Calculated properties

When Mg solute atom at the [0001]-tilt Σ7 (21-30) symmetric GB in hexagonal close-packed Ru (solute coverage of one atom per 0.61 nm²) is calculated with DFT-PBEsol (remark: the same calculation in r2SCAN missed its lab check), the segregation energy from a substitutional site in bulk Ru (negative if bound) (most stable site) is -1.71 eV.